DFT results

crystal, symmetry, case, lab value, method, remark, top zone-centre optical mode [cm⁻¹]
L12 TiRh3, -, -3% strain applied along the [001] axis, -, DFT-r2SCAN, without LO-TO splitting, 227
MoNiRu, P-6m2, -, -, DFT-HSE06, without LO-TO splitting, 288
hexagonal ScNiSn, P63mc, -, -, DFT-PBEsol, without LO-TO splitting, 247
trigonal CaSnSeO6, P312, -, -, SevenNet-l3i5 (machine-learned potential), without LO-TO splitting, 642
tetragonal SrAl2S4, I422, lattice parameters set to BaAl2S4 values, -, HISS, without LO-TO splitting, 525
hexagonal TiS, P-6m2, "[1-100], [0001] shear strain component = +1.5%", -, DFT (LDA), without LO-TO splitting, 401
tetragonal PdPtNi2Ge2, P4mm, -, -, DFT-PBEsol, without LO-TO splitting, 291
hexagonal NbAu2, P6/mmm, under an applied pressure of 4 GPa, -, DFT-PBEsol, without LO-TO splitting, 184
orthorhombic WIn2PO8, Cmmm, -, -, DFT-HSE06, without LO-TO splitting, 879
TiAuZnSn, Pmmm, -, -, DFT-r2SCAN, without LO-TO splitting, 253
zinc-blende AlP, F-43m, "uniaxially strained by +3.6% along [111], zero transverse strain", "unstrained AlP (zincblende, F-43m): zone-centre TO phonon = 54.5 meV, or 440 cm⁻¹", r2SCAN+D3(BJ)-ATM, without LO-TO splitting, 430
monoclinic Ba2LaZrO6, C2/m, -1.6% strain applied along the [010] axis, -, DFT-PBEsol, without LO-TO splitting, 677
monoclinic ZnSiPSb, Cc, "ε_biax = +1.5% in the (001) plane, all other strains zero", -, DFT-PBEsol, without LO-TO splitting, 439
trigonal SnGeSi4, P3m1, -, -, DFT-PBEsol, without LO-TO splitting, 479
InAl7As5P3, R3m, -, -, PET-OMat-S+D3(BJ) (machine-learned potential), without LO-TO splitting, 450
Ca3BN3, P4/mmm, -, -, HSEsol, without LO-TO splitting, 1755
cubic MgTiCu4, F-43m, lattice parameters set to MgHfCu4 values, -, DFT-r2SCAN, without LO-TO splitting, 311
rhombohedral Zn2SSe, R3m, -, -, DFT-PBEsol, without LO-TO splitting, 301
hexagonal TaCuGe, P63/mmc, -, -, DFT-HSE06, without LO-TO splitting, 244
tetragonal CaSc2Pd3, P4/mmm, lattice parameters set to CaSc2Ni3 values, -, DFT-HSE06, without LO-TO splitting, 273
monoclinic ZrS3, P21/m, +3% strain applied along the [010] axis, "unstrained ZrS3 (ZrSe3 type, P21/m): highest zone-centre phonon = 530 cm⁻¹ (Ag mode, S-S pair stretch, Raman)", rVV10, without LO-TO splitting, 500
tetragonal Pb4SSe2Te, P4/mmm, -, -, GFN1-xTB (tight binding), without LO-TO splitting, 243
Be2PdO4, Cmmm, -, -, DFT-r2SCAN, without LO-TO splitting, 744
Y2O, P63mc, -, -, MACE-MPA-0 (machine-learned potential), without LO-TO splitting, 243